formula, symmetry, case, theory, remark, result, experimental value
GdRu2GeC, #63, -, PET-OMat-S (machine-learned potential), -, incompressibility 161 GPa, -
AuSn2Sb3, Cm, -, DFT (LDA), -, DOS within ~0.4 eV of E_F 0.265 states/eV per atom, -
MoSe2 (molybdenum diselenide), #187, at 2 GPa, DD-PBE0, -, theoretical smallest direct gap 1.901 eV, "MoSe2 (2H, P63/mmc) at ambient pressure: smallest direct gap 1.6 eV"
Zr4Cu3Ni5Sn4, #215, on the lattice of Zr4Ni5Ag3Sn4, optB88-vdW, -, DOS within ~0.4 eV of E_F 0.385 states/eV per atom, -
Ge4SPoTe2, #42, +2.4% biaxial strain in the (001) plane, PET-MAD-S 1.6 (machine-learned potential), -, V/N 28 Å³ per atom, -
Ba2UP2O10, #12, -, revTPSS, doubtful: it includes the strain energy of another functional's geometry, enthalpy of formation -2.9 eV per atom, -
BSb (boron antimonide), #136, -, SOGGA, -, V/N 19 Å³ per atom, -
Y3ScGa4O12, #6, on the lattice of Y3ScAl4O12, HSE06+BSE, -, exciton binding energy (lowest direct state) 1.082 eV; lowest bright exciton energy 5.934 eV; index of refraction at 589 nm (excitons included) 2.038, -
full-Heusler MnCo2Sn, -, +1% biaxial strain in the (111) plane, DFT-HSE06, -, DOS within ~0.2 eV of E_F 0.596 states/eV per atom; spin polarization around the Fermi energy -53.72 %; max. atomic spin moment m_s 3.826 μB, "unstrained MnCo2Sn (L2_1, Fm-3m): ordered moment 4 μB (for Mn)"
In4N2AsSb, #115, +1.5% uniaxial strain along [100], DFT-PBEsol, -, DOS within ~0.2 eV of E_F 0.259 states/eV per atom; E(ε) − E(0) 1.123 meV atom⁻¹; longitudinal stress in uniaxial tension (+) or compression (−) 1.083 GPa, -
LaCu, #194, -, DFT (LDA), -, enthalpy of formation -0.1 eV per atom, -
C2H2N2S, Pnma, at 2 GPa, HSE06+D3(BJ), without LO-TO splitting, highest optical phonon frequency at Γ 3508 cm⁻¹, -
C2H4N2S2, #14, -, HISS+SOC, -, theoretical band gap E_g 3.6 eV, -
Ag5PdAl, #1, at 12 GPa, DFT-PBEsol, -, V/N 15 Å³ per atom, -
Ta4IrMg3, #47, -, SevenNet-0 (machine-learned potential), -, incompressibility 133 GPa, -
TiIrCu4, #216, +2.4% biaxial strain in the (001) plane, DFT-HSE06, -, theoretical band gap E_g 0.0 eV, -
LiNb13O33, C2/m, +1.5% shear strain between [100] and [010], PET-OMat-S+D3(BJ) (machine-learned potential), -, shear component of the stress tensor 0.206 GPa, -
ZrTeSe4, #12, +1.5% biaxial strain in the (100) plane, r2SCAN+D3(BJ), -, V/N 27 Å³ per atom, -
Sc5C3N, #186, -, PET-MAD-S 1.6+D3(BJ) (machine-learned potential), -, enthalpy of formation -0.9 eV per atom, -
NiPtAgCuTi4, Pmm2, -, EAM (force field), doubtful: it relaxed to a cell whose proportions differ from the given one's by over 8%, Hill shear modulus 36.41 GPa; VRH Young's modulus 99.46 GPa; ν_VRH 0.366; polycrystalline longitudinal elastic wave velocity v_l 4.593 km/s; S-wave velocity of the polycrystalline material 2.111 km/s; θ_D from elastic constants 283.0 K, -
orthorhombic mercuric oxide, -, -0.8% uniaxial strain along [010], optB88-vdW, doubtful, hole eff. mass (directional harmonic avg.) 1.257 mₑ, -
HfWV2C4, #12, -, DFT-PBEsol, -, lowest zone-center optical phonon frequency (negative if imaginary) 68.27 cm⁻¹, -
PtRh3Al4, #229, -, DFT-r2SCAN, -, ρ 9.396 g cm⁻³; mean distance to the closest neighbouring atom 2.599 Å; a 6.002 Å; average nearest-neighbor distance at the 8-coordinate Rh site 2.599 Å, -
Ga4NAs2Sb, #160, on the lattice of In4NAs2Sb, DFT-PBEsol, -, DOS within ~0.2 eV of E_F 0.158 states/eV per atom, -
α-MoB2, P6/mmm, -, r2SCAN+rVV10, -, elastic stiffness constant C13 240.9 GPa; elastic stiffness constant C33 398.9 GPa; elastic stiffness constant C44 152.8 GPa; ν_VRH 0.274; polycrystalline longitudinal elastic wave velocity v_l 8.519 km/s; S-wave velocity of the polycrystalline material 4.750 km/s, -
SrWF6, #166, -, DFT-PBEsol, without LO-TO splitting, highest optical phonon frequency at Γ 632 cm⁻¹, -
SbAs7O12, P1, -, PBEsol+D3, doubtful, hole eff. mass (directional harmonic avg.) 1.967 mₑ, -
Fe3Co4Ni5, #25, -, EAM (force field), -, V/N 11 Å³ per atom, -
TlPbBr3, #167, -, DFT-r2SCAN, -, hole eff. mass (directional harmonic avg.) 0.333 mₑ; energy relative to the Pnma phase 41.29 meV atom⁻¹, -
MnS2 (manganese disulfide), #186, -3.6% biaxial strain in the (0001) plane, r2SCAN+rVV10, -, magnetization M 1.0 μ_B/atom, -
MgAuB4, P6/mmm, -, DFT (LDA), -, theoretical band gap E_g 0.0 eV, -
Hf3Zr6Ti3Fe2Se4, #157, at 3 GPa, DFT-HSE06, -, DOS within ~0.4 eV of E_F 0.469 states/eV per atom, -